Simulation summary

| formula | symmetry | case | method | remark | highest zone-center phonon [cm⁻¹] |
|---|---|---|---|---|---|
| C20H16Cl4Cu4N4 | P-1 | - | HSE06+D3(BJ) | without LO-TO splitting | 3244 |
| RbCdBiBr6 | P312 | - | PBEsol | without LO-TO splitting | 160 |
| CaBiS2Br | C2/m | - | MACE-MPA-0 (machine-learned potential) | without LO-TO splitting | 305 |
| BaSnV2O8 | P-3m1 | - | CHGNet 0.3.0 (machine-learned potential) | without LO-TO splitting | 894 |
| C28H16S2 | P2_1/c | at a pressure of 4.5 GPa | HSE06+D3(BJ) | without LO-TO splitting | 3345 |
| La4GaSnGe4 | P4/m | - | PET-OMat-S (machine-learned potential) | without LO-TO splitting | 196 |
| Ti4Mo3 | C2/m | - | EAM (force field) | without LO-TO splitting | 311 |
| MoSiC2 | P-4m2 | at a pressure of 5 GPa | r2SCAN | without LO-TO splitting | 722 |
| In4SbSe3 | I4/mmm | - | PET-OMAD-S (machine-learned potential) | without LO-TO splitting | 159 |
| AuAlSnSe4 | I-4 | - | PBEsol | without LO-TO splitting | 352 |
| CuPtNiGa | P4/nmm | - | MACE-MPA-0 (machine-learned potential) | without LO-TO splitting | 218 |
| KCdCl2Br | P4/mmm | - | BLYP | without LO-TO splitting | 205 |